Relaxed structures from a DFT study of interstitial N at the ⟨100⟩ edge dislocation in W (Im-3m)

They can include metastable forms and reference structures, such as a clean host or a free molecule. Learned potentials proposed many of the starting structures, and made any amorphous part.

The defect in the dipole's cell (NW588), relaxed in PBEsol with the first 380 atoms held:
589
Lattice="33.445 0 0 0.0809 31.2054 2.2307 0 0 8.9226" pbc="T T T"
W 2.45 0.112 2.232
W 5.795 0.27 2.232
W 12.425 0.322 2.232
W 9.115 0.389 2.233
W 30.802 2.045 2.232
W 0.664 2.185 2.232
W 3.999 2.333 2.232
W 14.274 2.309 2.232
W 7.396 2.539 2.232
W 10.779 2.627 2.232
W 19.402 4.161 2.232
W 29.096 4.163 2.231
W 16.137 4.323 2.232
W 32.348 4.284 2.231
W 2.171 4.414 2.232
W 12.809 4.541 2.233
W 5.481 4.56 2.232
W 8.957 4.834 2.232
W 21.084 6.326 2.231
W 24.266 6.288 2.231
W 27.449 6.329 2.231
W 17.896 6.437 2.232
W 30.641 6.422 2.231
W 0.392 6.541 2.232
W 14.69 6.59 2.232
W 3.595 6.667 2.232
W 11.393 6.681 2.233
W 6.807 6.814 2.232
W 22.718 8.534 2.231
W 25.854 8.534 2.232
W 19.59 8.608 2.232
W 28.993 8.598 2.231
W 16.487 8.743 2.232
W 32.126 8.707 2.232
W 1.792 8.837 2.232
W 13.454 8.913 2.232
W 4.85 8.987 2.232
W 7.802 9.185 2.233
W 10.563 9.183 2.232
W 21.205 10.814 2.231
W 24.3 10.77 2.231
W 27.401 10.803 2.231
W 18.135 10.932 2.232
W 30.495 10.9 2.231
W 0.12 11.032 2.232
W 15.109 11.109 2.232
W 3.159 11.185 2.232
W 12.132 11.34 2.232
W 6.156 11.366 2.233
W 9.147 11.52 2.232
W 22.769 13.034 2.231
W 25.846 13.027 2.231
W 19.71 13.134 2.232
W 28.918 13.105 2.231
W 31.969 13.237 2.232
W 16.683 13.304 2.232
W 1.557 13.392 2.232
W 13.679 13.516 2.232
W 4.576 13.559 2.232
W 7.603 13.698 2.233
W 10.657 13.694 2.232
W 30.408 15.446 2.232
W 33.437 15.603 2.232
W 15.21 15.702 2.232
W 3.022 15.76 2.233
W 6.063 15.893 2.233
W 9.124 15.944 2.233
W 12.184 15.875 2.233
W 31.872 17.814 2.232
W 1.46 17.969 2.232
W 4.512 18.101 2.233
W 13.72 18.072 2.232
W 7.584 18.179 2.233
W 10.661 18.172 2.233
W 2.935 20.306 2.233
W 6.028 20.403 2.233
W 9.13 20.437 2.233
W 12.224 20.392 2.233
W 1.303 22.499 2.233
W 4.436 22.608 2.233
W 7.576 22.673 2.232
W 10.712 22.672 2.233
W 2.789 24.784 2.233
W 5.981 24.877 2.233
W 9.164 24.918 2.233
W 12.345 24.88 2.233
W 1.082 26.922 2.233
W 4.334 27.044 2.233
W 7.571 27.131 2.233
W 10.794 27.138 2.233
W 2.628 29.161 2.232
W 5.926 29.295 2.233
W 12.462 29.318 2.232
W 9.198 29.371 2.233
W 0.782 0.036 4.463
W 4.119 0.189 4.463
W 14.101 0.205 4.463
W 7.46 0.346 4.463
W 10.766 0.388 4.463
W 32.454 2.115 4.462
W 15.971 2.182 4.463
W 2.324 2.257 4.463
W 5.684 2.424 4.463
W 12.457 2.529 4.462
W 9.075 2.605 4.463
W 27.475 4.113 4.462
W 17.77 4.238 4.462
W 30.719 4.221 4.462
W 0.532 4.348 4.462
W 14.488 4.428 4.463
W 3.808 4.481 4.462
W 7.179 4.674 4.463
W 10.594 4.912 4.462
W 22.674 6.297 4.462
W 25.855 6.3 4.462
W 19.489 6.374 4.462
W 29.042 6.37 4.462
W 16.29 6.512 4.463
W 32.237 6.48 4.462
W 1.988 6.603 4.462
W 5.187 6.731 4.463
W 13.061 6.655 4.463
W 8.479 6.904 4.462
W 24.284 8.525 4.462
W 21.151 8.563 4.462
W 27.423 8.559 4.462
W 30.56 8.65 4.462
W 18.032 8.67 4.462
W 0.24 8.77 4.463
W 14.951 8.826 4.463
W 3.329 8.908 4.463
W 11.968 9.009 4.462
W 6.335 9.067 4.464
W 9.197 9.36 4.463
W 22.75 10.782 4.462
W 25.85 10.777 4.462
W 28.95 10.845 4.462
W 19.666 10.865 4.462
W 16.614 11.014 4.463
W 32.033 10.962 4.462
W 1.644 11.107 4.463
W 13.614 11.212 4.463
W 4.661 11.273 4.463
W 7.637 11.475 4.463
W 10.658 11.481 4.463
W 24.307 13.019 4.462
W 21.236 13.073 4.462
W 27.384 13.057 4.462
W 18.192 13.211 4.462
W 30.446 13.166 4.462
W 0.043 13.313 4.463
W 15.179 13.408 4.463
W 3.068 13.475 4.463
W 6.085 13.639 4.463
W 12.176 13.619 4.463
W 9.13 13.722 4.463
W 28.889 15.375 4.462
W 31.923 15.524 4.463
W 16.715 15.603 4.463
W 1.507 15.683 4.463
W 4.54 15.831 4.463
W 13.7 15.797 4.463
W 7.59 15.933 4.464
W 10.656 15.926 4.463
W 33.387 17.894 4.463
W 2.984 18.04 4.463
W 12.194 18.133 4.463
W 6.046 18.15 4.464
W 9.123 18.187 4.464
W 1.396 20.244 4.463
W 4.48 20.361 4.463
W 7.579 20.429 4.463
W 10.68 20.424 4.464
W 2.869 22.557 4.463
W 6.007 22.647 4.463
W 12.279 22.643 4.463
W 9.146 22.681 4.463
W 1.193 24.726 4.463
W 4.387 24.836 4.464
W 7.574 24.906 4.463
W 10.756 24.91 4.463
W 2.711 26.986 4.463
W 5.955 27.093 4.463
W 9.185 27.148 4.463
W 12.408 27.104 4.463
W 0.975 29.091 4.463
W 4.28 29.231 4.463
W 7.566 29.345 4.463
W 10.829 29.363 4.463
W 32.647 31.17 4.463
W 2.45 0.112 6.693
W 5.795 0.27 6.694
W 12.425 0.322 6.694
W 9.115 0.389 6.694
W 30.802 2.045 6.693
W 0.664 2.185 6.693
W 3.999 2.333 6.693
W 14.274 2.309 6.694
W 7.396 2.539 6.694
W 10.779 2.627 6.694
W 19.402 4.161 6.693
W 29.096 4.163 6.693
W 16.137 4.323 6.693
W 32.348 4.284 6.693
W 2.171 4.414 6.693
W 12.809 4.541 6.694
W 5.481 4.56 6.694
W 8.957 4.834 6.694
W 21.084 6.326 6.693
W 24.266 6.288 6.693
W 27.449 6.329 6.693
W 17.896 6.437 6.693
W 30.641 6.422 6.693
W 0.392 6.541 6.693
W 14.69 6.59 6.693
W 3.595 6.667 6.693
W 11.393 6.681 6.694
W 6.807 6.814 6.693
W 22.718 8.534 6.693
W 25.854 8.534 6.693
W 19.59 8.608 6.693
W 28.993 8.598 6.693
W 16.487 8.743 6.693
W 32.126 8.707 6.693
W 1.792 8.837 6.693
W 13.454 8.913 6.693
W 4.85 8.987 6.694
W 7.802 9.185 6.694
W 10.563 9.183 6.694
W 21.205 10.814 6.693
W 24.3 10.77 6.692
W 27.401 10.803 6.693
W 18.135 10.932 6.693
W 30.495 10.9 6.693
W 0.12 11.032 6.693
W 15.109 11.109 6.693
W 3.159 11.185 6.693
W 12.132 11.34 6.693
W 6.156 11.366 6.694
W 9.147 11.52 6.694
W 22.769 13.034 6.693
W 25.846 13.027 6.693
W 19.71 13.134 6.693
W 28.918 13.105 6.693
W 31.969 13.237 6.693
W 16.683 13.304 6.693
W 1.557 13.392 6.693
W 13.679 13.516 6.694
W 4.576 13.559 6.694
W 7.603 13.698 6.694
W 10.657 13.694 6.694
W 30.408 15.446 6.693
W 33.437 15.603 6.694
W 15.21 15.702 6.693
W 3.022 15.76 6.694
W 6.063 15.893 6.694
W 9.124 15.944 6.694
W 12.184 15.875 6.694
W 31.872 17.814 6.693
W 1.46 17.969 6.694
W 4.512 18.101 6.694
W 13.72 18.072 6.694
W 7.584 18.179 6.694
W 10.661 18.172 6.694
W 2.935 20.306 6.694
W 6.028 20.403 6.694
W 9.13 20.437 6.694
W 12.224 20.392 6.694
W 1.303 22.499 6.694
W 4.436 22.608 6.694
W 7.576 22.673 6.694
W 10.712 22.672 6.694
W 2.789 24.784 6.694
W 5.981 24.877 6.694
W 9.164 24.918 6.694
W 12.345 24.88 6.694
W 1.082 26.922 6.694
W 4.334 27.044 6.694
W 7.571 27.131 6.694
W 10.794 27.138 6.694
W 2.628 29.161 6.694
W 5.926 29.295 6.694
W 12.462 29.318 6.694
W 9.198 29.371 6.694
W 0.782 0.036 8.924
W 4.119 0.189 8.924
W 14.101 0.205 8.925
W 7.46 0.346 8.925
W 10.766 0.388 8.925
W 32.454 2.115 8.924
W 15.971 2.182 8.924
W 2.324 2.257 8.924
W 5.684 2.424 8.925
W 12.457 2.529 8.924
W 9.075 2.605 8.925
W 27.475 4.113 8.924
W 17.77 4.238 8.924
W 30.719 4.221 8.924
W 0.532 4.348 8.924
W 14.488 4.428 8.925
W 3.808 4.481 8.924
W 7.179 4.674 8.924
W 10.594 4.912 8.924
W 22.674 6.297 8.924
W 25.855 6.3 8.924
W 19.489 6.374 8.924
W 29.042 6.37 8.923
W 16.29 6.512 8.924
W 32.237 6.48 8.924
W 1.988 6.603 8.924
W 5.187 6.731 8.925
W 13.061 6.655 8.925
W 8.479 6.904 8.924
W 24.284 8.525 8.924
W 21.151 8.563 8.924
W 27.423 8.559 8.924
W 30.56 8.65 8.924
W 18.032 8.67 8.924
W 0.24 8.77 8.924
W 14.951 8.826 8.924
W 3.329 8.908 8.924
W 11.968 9.009 8.924
W 6.335 9.067 8.925
W 9.196 9.36 8.925
W 22.75 10.782 8.924
W 25.85 10.777 8.924
W 28.95 10.845 8.924
W 19.666 10.865 8.924
W 16.614 11.014 8.925
W 32.033 10.962 8.924
W 1.644 11.107 8.925
W 13.614 11.212 8.924
W 4.661 11.273 8.925
W 7.637 11.475 8.925
W 10.658 11.481 8.925
W 24.307 13.019 8.924
W 21.236 13.073 8.924
W 27.384 13.057 8.924
W 18.192 13.211 8.924
W 30.446 13.166 8.924
W 0.043 13.313 8.925
W 15.179 13.408 8.924
W 3.068 13.475 8.924
W 6.085 13.639 8.925
W 12.176 13.619 8.925
W 9.13 13.722 8.925
W 28.889 15.375 8.924
W 31.923 15.524 8.924
W 16.715 15.603 8.924
W 1.507 15.683 8.924
W 4.54 15.831 8.924
W 13.7 15.797 8.924
W 7.59 15.933 8.924
W 10.656 15.926 8.924
W 33.387 17.894 8.923
W 2.984 18.04 8.924
W 12.194 18.133 8.924
W 6.046 18.15 8.924
W 9.123 18.187 8.924
W 1.396 20.244 8.924
W 4.48 20.361 8.924
W 7.579 20.429 8.924
W 10.68 20.424 8.924
W 2.869 22.557 8.924
W 6.007 22.647 8.924
W 12.279 22.643 8.924
W 9.146 22.681 8.924
W 1.193 24.726 8.924
W 4.387 24.836 8.924
W 7.574 24.906 8.924
W 10.756 24.91 8.924
W 2.711 26.986 8.924
W 5.955 27.093 8.924
W 9.185 27.148 8.924
W 12.408 27.104 8.924
W 0.975 29.091 8.924
W 4.28 29.231 8.924
W 7.566 29.345 8.924
W 10.829 29.363 8.924
W 32.647 31.17 8.924
W 15.82 0.066 2.233
W 24.233 1.83 2.232
W 20.969 1.889 2.233
W 27.502 1.909 2.231
W 17.657 2.071 2.232
W 22.637 4.066 2.232
W 25.859 4.073 2.231
W 21.247 15.331 2.232
W 24.306 15.264 2.232
W 27.366 15.315 2.231
W 18.22 15.502 2.232
W 22.773 17.516 2.232
W 25.826 17.512 2.231
W 28.852 17.648 2.231
W 19.749 17.686 2.232
W 16.746 17.899 2.232
W 24.284 19.694 2.232
W 27.273 19.842 2.23
W 21.291 19.857 2.235
W 30.272 20.018 2.231
W 18.314 20.091 2.233
W 33.311 20.172 2.231
W 15.29 20.271 2.232
W 22.849 21.983 2.238
W 25.631 22.039 2.229
W 28.588 22.215 2.23
W 19.953 22.282 2.229
W 31.644 22.366 2.231
W 16.929 22.457 2.233
W 13.834 22.597 2.233
W 26.693 24.38 2.209
W 21.967 24.461 2.236
W 29.86 24.535 2.229
W 18.712 24.607 2.231
W 33.045 24.664 2.231
W 15.524 24.769 2.234
W 24.53 26.336 2.205
W 27.981 26.649 2.22
W 20.574 26.657 2.227
W 31.269 26.793 2.23
W 17.281 26.883 2.236
W 14.023 27.046 2.234
W 22.638 28.555 2.242
W 26.058 28.675 2.228
W 19.144 28.9 2.23
W 29.446 28.88 2.228
W 32.769 29.023 2.232
W 15.768 29.14 2.234
W 24.313 30.805 2.235
W 20.997 30.891 2.229
W 27.639 30.937 2.229
W 17.605 31.146 2.233
W 30.983 31.099 2.231
N 23.5 25.041 3.351
W 25 24.336 4.446
W 24.342 28.557 4.446
W 22.603 1.839 4.463
W 25.863 1.856 4.461
W 19.318 1.971 4.464
W 29.149 1.976 4.462
W 21.023 4.102 4.462
W 24.246 4.057 4.462
W 22.774 15.281 4.463
W 25.839 15.274 4.462
W 19.731 15.408 4.463
W 24.299 17.49 4.463
W 21.254 17.587 4.463
W 27.342 17.57 4.462
W 30.361 17.731 4.462
W 18.249 17.795 4.464
W 15.236 17.993 4.463
W 22.774 19.73 4.466
W 25.79 19.743 4.459
W 28.77 19.933 4.46
W 19.809 19.984 4.465
W 31.787 20.098 4.462
W 16.809 20.187 4.463
W 13.761 20.339 4.463
W 24.241 21.868 4.458
W 27.109 22.138 4.464
W 21.444 22.177 4.463
W 30.11 22.293 4.461
W 18.461 22.37 4.464
W 33.194 22.435 4.462
W 15.389 22.534 4.463
W 20.3 24.515 4.486
W 28.273 24.468 4.462
W 31.452 24.601 4.461
W 17.12 24.692 4.465
W 13.934 24.833 4.463
W 22.563 26.374 4.528
W 26.367 26.547 4.466
W 29.645 26.727 4.458
W 18.941 26.776 4.469
W 32.905 26.859 4.462
W 15.656 26.97 4.464
W 20.914 28.723 4.468
W 27.775 28.792 4.462
W 17.454 29.027 4.464
W 31.113 28.954 4.461
W 14.11 29.239 4.463
W 22.661 30.814 4.46
W 25.97 30.853 4.462
W 19.316 31.012 4.463
W 29.316 31.023 4.461
W 15.819 0.067 6.694
W 24.231 1.828 6.692
W 20.969 1.889 6.694
W 27.503 1.91 6.692
W 17.658 2.07 6.693
W 22.637 4.066 6.693
W 25.859 4.073 6.693
W 21.247 15.332 6.693
W 24.306 15.264 6.693
W 27.366 15.315 6.693
W 18.22 15.503 6.694
W 22.774 17.516 6.693
W 25.826 17.515 6.692
W 28.852 17.649 6.692
W 19.751 17.688 6.694
W 16.746 17.899 6.694
W 24.282 19.701 6.695
W 27.272 19.845 6.691
W 21.296 19.867 6.695
W 30.272 20.019 6.692
W 18.315 20.09 6.695
W 33.311 20.172 6.693
W 15.29 20.271 6.694
W 22.861 22.028 6.688
W 25.634 22.042 6.692
W 28.59 22.217 6.693
W 19.961 22.281 6.697
W 31.644 22.366 6.693
W 16.93 22.457 6.694
W 13.834 22.597 6.694
W 26.665 24.398 6.71
W 22.003 24.512 6.735
W 29.858 24.535 6.691
W 18.714 24.608 6.7
W 33.045 24.665 6.693
W 15.523 24.768 6.694
W 24.461 26.355 6.676
W 27.987 26.648 6.694
W 20.592 26.668 6.714
W 31.27 26.794 6.693
W 17.282 26.885 6.695
W 14.024 27.047 6.694
W 22.649 28.581 6.693
W 26.033 28.656 6.684
W 19.146 28.903 6.699
W 29.445 28.879 6.692
W 32.769 29.023 6.693
W 15.768 29.141 6.694
W 24.312 30.802 6.688
W 21.001 30.891 6.7
W 27.633 30.933 6.692
W 17.605 31.146 6.694
W 30.983 31.098 6.693
W 22.602 1.84 8.923
W 25.862 1.856 8.923
W 19.318 1.971 8.924
W 29.149 1.977 8.923
W 21.023 4.102 8.924
W 24.245 4.057 8.923
W 22.774 15.282 8.924
W 25.839 15.275 8.923
W 19.731 15.408 8.923
W 24.3 17.49 8.923
W 21.255 17.588 8.924
W 27.342 17.57 8.922
W 30.361 17.73 8.923
W 18.25 17.796 8.924
W 15.237 17.993 8.924
W 22.773 19.733 8.922
W 25.789 19.746 8.923
W 28.77 19.932 8.922
W 19.812 19.989 8.925
W 31.787 20.098 8.923
W 16.81 20.187 8.924
W 13.761 20.339 8.924
W 24.226 21.875 8.925
W 27.101 22.136 8.919
W 21.446 22.197 8.926
W 30.108 22.294 8.923
W 18.461 22.372 8.924
W 33.193 22.434 8.923
W 15.389 22.533 8.925
W 24.981 24.322 8.898
W 20.323 24.542 8.905
W 28.269 24.468 8.917
W 31.452 24.6 8.923
W 17.118 24.691 8.925
W 13.934 24.833 8.924
W 22.785 26.314 8.897
W 26.297 26.541 8.903
W 29.64 26.727 8.921
W 18.922 26.778 8.926
W 32.904 26.859 8.923
W 15.653 26.97 8.925
W 24.348 28.581 8.929
W 20.957 28.684 8.931
W 27.758 28.787 8.918
W 17.451 29.029 8.926
W 31.112 28.953 8.923
W 14.11 29.239 8.925
W 22.665 30.81 8.928
W 25.968 30.855 8.92
W 19.326 31.005 8.925
W 29.312 31.02 8.923
